compound	case	theory	shortest C(adsorbate)-Mo(surface) bond length [Å]
tBuCOOH adsorbed on bare Mo(110)	coverage 0.89 per nm², intact	rev-vdW-DF2	2.18